Simulation summary

crystal & case & theory & remark & result \\
\hline
a-InZnO (In:Zn = 1:2) & Zn atom (bonded to 4 O; 2.81 Å from the defect) at interstitial H (charge -1; as H on metal; nearest metals Zn at 1.6 Å, Zn at 1.7 Å, In at 2.8 Å, Zn at 2.8 Å and Zn at 3.3 Å) & HSE06 on r2SCAN geometries & such values missed their lab check; a learned potential made the glass; usually not the lowest form at this charge & quadrupole coupling C_Q of ⁶⁷Zn -20.8 MHz \\
a-GaZnO (Ga:Zn = 1:2) & Zn atom (bonded to 4 O; 2.87 Å from the defect) at interstitial H (charge +1; as a hydroxyl; nearest metals Ga at 2.4 Å, Zn at 2.4 Å, Zn at 2.5 Å, Zn at 2.9 Å and Zn at 3.0 Å) & HSE06 on r2SCAN geometries & such values missed their lab check; a learned potential made the glass; includes a lasting rearrangement of the glass & quadrupole coupling C_Q of ⁶⁷Zn 17.2 MHz \\
a-GaZnO (Ga:Zn = 1:5) & Zn atom (bonded to 3 O at 1.82 to 1.96 Å), pristine, quenched model 7 & LAK on r2SCAN geometries & such values missed their lab check; a learned potential made the glass & quadrupole coupling C_Q of ⁶⁷Zn 55.4 MHz \\
amorphous In-Ga-Zn oxide (In:Ga:Zn = 1:3:6) & Zn atom (bonded to 4 O; 2.34 Å from the defect) at interstitial H (charge +1; as a hydroxyl; nearest metals Ga at 2.2 Å, Zn at 2.3 Å, Zn at 2.3 Å, Zn at 2.7 Å and Zn at 2.8 Å) & r2SCAN & such values missed their lab check; a learned potential made the glass; includes a lasting rearrangement of the glass & quadrupole coupling C_Q of ⁶⁷Zn -15.5 MHz; field-gradient asymmetry η 0.53 \\